Calculated properties

When the Si<sub>i</sub><sup>×</sup> defect in Hf<sub>2</sub>RuSi<sub>2</sub> (P4/mbm) (30-atom supercell, referenced to the pure elements) is calculated with r²SCAN, the ΔE<sub>f</sub> is 1.40 eV.

We ran r2SCAN+D4 on the V<sub>Si</sub><sup>×</sup> defect in LaAu<sub>6</sub>Si<sub>2</sub> (P4/mmm) (36-atom supercell, referenced to the pure elements) (remark: doubtful: it includes the strain energy of another functional's geometry) and found that its ΔE<sub>f</sub> is 1.16 eV.

When the Zn<sub>Sc</sub><sup>×</sup> defect (next to 1 Ni, 6 Sc and 7 Zn) in Sc<sub>6</sub>NiZn<sub>5</sub> (Cmmm) (36-atom supercell, referenced to the pure elements) is calculated with PET-OMAD-S (machine-learned potential), the ΔE<sub>f</sub> is 0.61 eV.

When the V<sub>Sb</sub><sup>×</sup> defect (site 1 of 2) in Mn<sub>4</sub>SnSb<sub>3</sub> (P-6m2) (32-atom supercell, referenced to the pure elements) is calculated with r²SCAN (remark: doubtful), the ΔE<sub>f</sub> is 2.28 eV.

When the V<sub>Ni</sub><sup>×</sup> defect (site 3 of 3) in PdNi<sub>3</sub>Se<sub>6</sub> (R3) (30-atom supercell, referenced to the pure elements) is calculated with GGA-PBEsol, the ΔE<sub>f</sub> is 1.14 eV.

When a neutral Cd-on-Pb antisite (site 3 of 4) in Pb4Cd3S7 (Cm) (42-atom cell, from the pure elements) is calculated with GGA-PBEsol, the ΔE<sub>f</sub> is 0.06 eV.

We ran r2SCAN+rVV10 on a neutral Ni vacancy (site 2 of 3) in Ni6Sb (P4/mmm) (28-atom cell, Sb-rich) and found that its ΔE<sub>f</sub> is 1.61 eV.

When a neutral Au vacancy (next to 1 Au and 11 Cu) in Au3Cu13 (Amm2) (32-atom cell, Au-rich) is calculated with r²SCAN, the ΔE<sub>f</sub> is 1.42 eV.

When the Al<sub>As</sub><sup>×</sup> defect (site 2 of 3) in Ga<sub>5</sub>AlAs<sub>3</sub>Sb<sub>3</sub> (Pm) (24-atom supercell, referenced to the pure elements) is calculated with SOGGA (remark: doubtful: it includes the strain energy of another functional's geometry), the ΔE<sub>f</sub> is 1.83 eV.

We ran HSE on a neutral Sn vacancy (4-fold site) in Sr2Rh4Sn3Bi (P-4m2) (30-atom cell, from the pure elements) (remark: doubtful: it includes the strain energy of another functional's geometry) and found that its ΔE<sub>f</sub> is 1.86 eV.

We ran r²SCAN on the H<sub>i</sub><sup>×</sup> defect in MgZnGa<sub>2</sub>Al<sub>2</sub>O<sub>8</sub> (Imm2) (28-atom supercell, referenced to the pure elements) and found that its ΔE<sub>f</sub> is 2.94 eV.

When the Lu<sub>i</sub><sup>×</sup> defect in Fr<sub>3</sub>LuF<sub>6</sub> (I4/m) (30-atom supercell, referenced to the pure elements) is calculated with r²SCAN (remark: doubtful: it includes the strain energy of another functional's geometry), the ΔE<sub>f</sub> is 4.54 eV.

When the V<sub>Al</sub><sup>×</sup> defect in Zr<sub>3</sub>IrRhNiAl<sub>3</sub> (P3) (27-atom supercell, referenced to the pure elements) is calculated with PET-OMat-S (machine-learned potential), the ΔE<sub>f</sub> is 2.42 eV.

When the V<sub>Ge</sub><sup>×</sup> defect in Ni<sub>5</sub>Ge<sub>2</sub> (Cccm) (28-atom cell, Ni-rich growth conditions) is calculated with GGA-PBEsol, the ΔE<sub>f</sub> is 1.69 eV.

When the V<sub>Fe</sub><sup>×</sup> defect in Ba<sub>3</sub>LaFe<sub>2</sub>O<sub>9</sub> (P-3m1) (30-atom supercell, referenced to the pure elements) is calculated with GGA-PBEsol, the ΔE<sub>f</sub> is 7.94 eV.

When a neutral Mg vacancy (site 2 of 2) in Mg2PbSnS4 (P2/m) (32-atom cell, from the pure elements) is calculated with HSE, the ΔE<sub>f</sub> is 2.90 eV.